Simulation summary

## a-SiO2 with a Si-CH3 coverage of 4.1 nm⁻², reaction HfCp(NMe2)3 → Hf(C5H5)(NMe2)2* + NMe2* (opening one of the surface's Si-O bonds; HfCp(NMe2)3 = (cyclopentadienyl)tris(dimethylamido)hafnium), A = 1.45 nm², P = 10 Pa
transition-state theory on optB88-vdW//r2SCAN+rVV10 results
remark: r2SCAN+rVV10 missed its lab check on sticking probabilities; an unconfirmed saddle; may include the release of crowding strain; one patch of a glass that a learned potential made; the slab may have a lower form; with estimated vibrations
Arrhenius activation energy referenced to the adsorbed state at 250 °C: 1.20 eV
log10 k_fwd (k_fwd in s⁻¹, adsorbed reactant) at 250 °C: 0.4
log10 of the backward rate constant (s⁻¹) at 250 °C: 5.3
log10 of the gross forward rate per site in s⁻¹ at 250 °C, not corrected for the reverse reaction: -5.1

## amorphous HfO2 surface with an OH density of 6.7 nm⁻², reaction O-H* + Hf(NEtMe)4 → O-Hf(NEtMe)3* + HNEtMe (Hf(NEtMe)4 = tetrakis(ethylmethylamido)hafnium) at a full inhibitor layer of (dimethylamino)trimethylsilane (bound by SiMe3(NMe2) + H* → SiC3H9* + C2H7N; 2.5 per nm²), less one molecule per cell,, A = 1.19 nm², P = 10 Pa
transition-state theory on ωB97M-V//r2SCAN+rVV10 results
remark: not checked against measurements; crowded by its periodic images; one patch of a glass that a learned potential made; the top may be a constrained point on the way into the layer; with estimated vibrations
Arrhenius activation energy referenced to the adsorbed state at 250 °C: 0.45 eV
log10 k_fwd (k_fwd in s⁻¹, adsorbed reactant) at 250 °C: 3.7

## Cu2O(100) slab with 5.6 bridge-bonded OH per nm² (native Cu oxide model), reaction O-H* + MoF6 → O-MoF5* + HF, A = 1.43 nm², P = 10 Pa
transition-state theory on HSE06-D3(BJ)//r2SCAN+rVV10 results
remark: r2SCAN+rVV10 missed its lab check on sticking probabilities; a spin crossing wasn't calculated; a structure isn't fully relaxed; an electron probably moves on adsorption; its electronic state is in doubt; the adsorbed molecule is an ion
Arrhenius activation energy referenced to the adsorbed state at 250 °C: 0.59 eV
log10 k_fwd (k_fwd in s⁻¹, adsorbed reactant) at 250 °C: 5.9

## a-Al2O3 with 7.2 F/nm², reaction F* + SiMe3(NMe2) → NMe2* + SiMe3F (SiMe3(NMe2) = (dimethylamino)trimethylsilane), A = 1.11 nm², P = 10 Pa
transition-state theory on optB88-vdW//r2SCAN+rVV10 results
remark: r2SCAN+rVV10 missed its lab check on sticking probabilities; one patch of a glass that a learned potential made; other bonds change too; the slab has a lower form
Arrhenius activation energy referenced to the adsorbed state at 250 °C: 1.79 eV
log10 k_fwd (k_fwd in s⁻¹, adsorbed reactant) at 250 °C: -3.9
log10 of the backward rate constant (s⁻¹) at 250 °C: 7.3
log10 of the reaction probability at 250 °C: -6.1

## non-crystalline Si3N4 with 4.3 surface NH2 and 4.3 surface NH per square nanometer, reaction N-H* + Ru(EtCp)2 → N-Ru(EtCp)* + EtCpH (Ru(EtCp)2 = bis(ethylcyclopentadienyl)ruthenium) at a full inhibitor layer of butanoic acid (bound by nPrCOOH + NH2* → C4H7O2* + NH3; 4.3 per nm²), less one molecule per cell,, A = 1.16 nm², P = 10 Pa
transition-state theory on ωB97M-V//r2SCAN+rVV10 results
remark: not checked against measurements; an unconfirmed saddle; its edge-sharing tetrahedra may be unusually reactive; one patch of a glass that a learned potential made; the slab has a lower form; with estimated vibrations
Arrhenius activation energy referenced to the adsorbed state at 250 °C: 4.16 eV
log10 k_fwd (k_fwd in s⁻¹, adsorbed reactant) at 250 °C: -27.1
log10 of the backward rate constant (s⁻¹) at 250 °C: 0.4
log10 of the reaction probability at 250 °C: -37.5

## bare Cu(111) slab, reaction C2H5S* + H2O → EtSH + OH* at a full inhibitor layer of ethanethiol (bound by EtSH → C2H5S* + ½ H2; 6.1 per nm²), A = 1.48 nm², P = 10 Pa
transition-state theory on optB88-vdW//r2SCAN+rVV10 results
remark: r2SCAN+rVV10 missed its lab check on layers' densities and losses; a lower path may exist
Arrhenius activation energy referenced to the adsorbed state at 250 °C: 0.83 eV
log10 k_fwd (k_fwd in s⁻¹, adsorbed reactant) at 250 °C: 1.1
log10 of the backward rate constant (s⁻¹) at 250 °C: 12.6
log10 of the reaction probability at 250 °C: -14.9

## bare TiN(100), reaction TiCl4 → TiCl3* + Cl* at a full inhibitor layer of bis(dimethylamino)dimethylsilane (bound by SiMe2(NMe2)2 → SiC4H12N* + C2H6N*; 1.1 per nm²), less one molecule per cell,, 1.78 nm² cell, gas at 10 Pa
transition-state theory on optB88-vdW//r2SCAN+rVV10 results
remark: not checked against measurements; its electronic state is in doubt; with estimated vibrations
Arrhenius activation energy referenced to the adsorbed state at 250 °C: 1.20 eV
log10 k_fwd (k_fwd in s⁻¹, adsorbed reactant) at 250 °C: 1.5
log10 of the backward rate constant (s⁻¹) at 250 °C: 10.3
log10 of the gross forward rate per site in s⁻¹ at 250 °C, not corrected for the reverse reaction: 1.5

## bare Ru(0001) slab, reaction HfCl4 → HfCl3* + Cl* at a full inhibitor layer of benzotriazole (bound by benzotriazole → C6H5N3*; 1.9 per nm²), A = 1.57 nm², P = 10 Pa
transition-state theory on rev-vdW-DF2//r2SCAN+rVV10 results
remark: not checked against measurements; with estimated vibrations
Arrhenius activation energy referenced to the adsorbed state at 250 °C: 0.26 eV
log10 k_fwd (k_fwd in s⁻¹, adsorbed reactant) at 250 °C: 10.6
log10 of the backward rate constant (s⁻¹) at 250 °C: 11.7
log10 of the gross forward rate per site in s⁻¹ at 250 °C, not corrected for the reverse reaction: 4.1

## amorphous WO3 with 4.1 OH/nm² (model of the native oxide on W), reaction C2H3O2* + H2O → AcOH + OH* at a full inhibitor layer of acetic acid (bound by AcOH + OH* → C2H3O2* + H2O; 3.4 per nm²), A = 1.46 nm², P = 10 Pa
transition-state theory on optB88-vdW//r2SCAN+rVV10 results
remark: r2SCAN+rVV10 missed its lab check on layers' densities and losses; a higher saddle may lie on the way; one patch of a glass that a learned potential made; other bonds change too
Arrhenius activation energy referenced to the adsorbed state at 250 °C: 1.73 eV
log10 k_fwd (k_fwd in s⁻¹, adsorbed reactant) at 250 °C: -4.0
log10 of the backward rate constant (s⁻¹) at 250 °C: -5.4

## bare W(110), reaction MoCl5 → MoCl4* + Cl* at a full inhibitor layer of butylphosphonic acid (bound by BuPO3H2 → PC4H10O3* + ½ H2; 5.4 per nm²), 1.48 nm² cell, gas at 10 Pa
transition-state theory on optB88-vdW//r2SCAN+rVV10 results
remark: not checked against measurements; an unconfirmed saddle; each molecule is taken to wait as the bound ion; the adsorbed precursor is ionized, so this holds only at about one per cell; with estimated vibrations
Arrhenius activation energy referenced to the adsorbed state at 400 °C: 1.14 eV
log10 k_fwd (k_fwd in s⁻¹, adsorbed reactant) at 400 °C: 2.9
log10 of the gross forward rate per site in s⁻¹ at 400 °C, not corrected for the reverse reaction: 2.8